DFT results

1. rutile SnO2 in P42/mnm, W on Sn's site, charge +1, spin 1/2, about D2h symmetry, nucleus: Sn with 6 O at 2.06 to 2.11 Å, 3.73 Å from the atom with the most spin, mean of 4 alike: HSE06 (remark: sensitive to the k-mesh; the isotropic part lacks core polarization) isotropic component of the tin-119 hyperfine tensor -203 MHz, ¹¹⁹Sn dipolar hyperfine coupling T (A∥ = a_iso + 2T) -5.37 MHz
2. β-gallium(III) oxide in C2/m, monoclinic, Be substituting for Ga complexed with Sn substituting for Ga, charge +1, spin 1/2, on the Ga site with 4 O at a mean 1.84 Å and the Ga site with 6 O at a mean 2.00 Å, about Cs symmetry, nucleus: Sn with 6 O at 2.02 to 2.09 Å, part of the defect, 3.58 Å from the atom with the most spin: PBEsol on HSE06 geometries (remark: the isotropic part lacks core polarization) isotropic component of the tin-119 hyperfine tensor 4.35 MHz, ¹¹⁹Sn dipolar hyperfine coupling T (A∥ = a_iso + 2T) -0.58 MHz